DFT results

| formula | space group | method | result |
|---|---|---|---|
| MgV4S8 | R-3m, no. 166 | DFT-r2SCAN | V 3d orbital occupancy per atom 3.7; mean energy of the filled vanadium 3d states measured from the Fermi level -2.47 eV; S 3p orbital occupancy per atom 4.7; mean energy of the filled sulfur 3p states measured from the Fermi level -3.42 eV |
| ordered In0.2Ga0.8 | Fmmm, no. 69 | DFT-r2SCAN | dNN(Ga–Ga) 2.73 Å; minimum In–Ga interatomic distance 3.03 Å |
| LaAu2O4 | C2/c, no. 15 | r2SCAN shifted to the HSE06 gap | calculated E_onset − Eg 0.05 eV; absorption threshold for vertical transitions at α = 10 μm⁻¹ 2.04 eV; direct-transition absorption coefficient α(589 nm) 12 per μm; ideal solar conversion efficiency of a 0.5 micron thick PV cell without phonon-assisted absorption 22.5 % |
| InSn(BF4)F2 | C2, no. 5 | r2SCAN+SOC | valence-band spin-splitting energy 0.00 meV; conduction band spin-splitting energy 37 meV |
| Hf12ZrN7 | R-3, no. 148 | DFT-r2SCAN | minimum Hf–N interatomic distance 2.21 Å; minimum Zr–N interatomic distance 2.28 Å |
| FeIn3Ti2O10 | P2_1, no. 4 | r2SCAN+U | convex hull distance ΔE_hull 11 meV atom⁻¹; density ρ 5.96 g/cm³ |
| CrNi | P4/mmm, no. 123 | DFT-r2SCAN | net spin moment 0.1 μ_B/atom |
| Ti3SnB | Pm-3m | DFT-r2SCAN | volume-normalized absorption cross section of a small nanosphere in water (400–700 nm) 10 μm²/μm³; volume-normalized absorption cross section of a small nanosphere in water (700–1350 nm) 4.6 μm²/μm³ |